According to HSE06, a vacancy on the Cl sublattice in Tb2SiCl2 [P-3m1] (remark: 4f levels left out) has a transition level above valence band (+1/0) of 0.19 eV and a transition level below conduction band (+1/0) of 0.00 eV.
At the r2SCAN with HSE06 band edges level, a vacancy on the Si sublattice in ZnSiAsP [I2_12_12_1] (remark: further charges may be stable) shows a transition level above valence band (-2/-3) of 1.50 eV and a transition level below conduction band (-2/-3) of 0.31 eV.
According to DD-RSH-CAM, N at the O position in LaZnSbO [P4/nmm] has a transition level above valence band (0/-1) of 0.01 eV and a transition level below conduction band (0/-1) of 0.78 eV.
At the r2SCAN with HSE06 band edges level, a vacancy on the As sublattice in Zn2As2O7 [C2/c] (8f (0.1, 0.0, 0.31)) shows a transition level above valence band (-1/-2) of 2.98 eV and a transition level below conduction band (-1/-2) of 1.21 eV.
At the PBE0 level, K in an interstitial position in quartz (SiO2) [P3_221] (remark: the host may rearrange around K_i(-1)) shows a transition level above valence band (+1/-1) of 6.98 eV.
According to DD-RSH-CAM, a vacancy on the Zn sublattice in MgCd2ZnSe4 [I-4] (remark: further charges may be stable) has a transition level above valence band (+2/0) of 0.84 eV, a transition level below conduction band (+2/0) of 2.01 eV, a transition level above valence band (0/-2) of 1.36 eV and a transition level below conduction band (0/-2) of 1.49 eV.
According to r2SCAN+rVV10 with HSE06 band edges, a S antisite on the Cd site in HgCd2S3 [Cmc2_1] (remark: further charges may be stable) has a transition level above valence band (+2/+1) of 0.34 eV, a transition level below conduction band (+2/+1) of 1.27 eV, a transition level above valence band (+1/0) of 0.69 eV and a transition level below conduction band (+1/0) of 0.92 eV.
At the HSE06 level, W at the Nb position in double perovskite Ba2TmNbO6 (remark: 4f levels left out) shows a transition level above valence band (+1/0) of 3.66 eV, a transition level below conduction band (+1/0) of 0.83 eV, a transition level above valence band (0/-1) of 4.19 eV and a transition level below conduction band (0/-1) of 0.31 eV.
At the r2SCAN with HSE06 band edges level, H in an interstitial position in YMoB4 [Pbam] shows a transition level above valence band (+1/0) of 0.52 eV and a transition level below conduction band (+1/0) of 0.01 eV.
At the r2SCAN with HSE06 band edges level, F at the O position in pseudowollastonite (CaSiO3) [C2/c] (8f (0.15, 0.15, 0.19)) shows a transition level above valence band (+1/-1) of 4.98 eV and a transition level below conduction band (+1/-1) of 1.55 eV.
According to r2SCAN with HSE06 band edges, a vacancy on the S sublattice in InS [I4/mmm] has a transition level above valence band (+2/+1) of 0.62 eV, a transition level below conduction band (+2/+1) of 0.00 eV, a transition level above valence band (+1/0) of 0.62 eV and a transition level below conduction band (+1/0) of 0.00 eV.
At the r2SCAN with HSE06 band edges level, the Zn self-interstitial in Y2ZnO4 [C2/m] (remark: further charges may be stable) shows a transition level above valence band (+2/0) of 2.53 eV and a transition level below conduction band (+2/0) of 2.10 eV.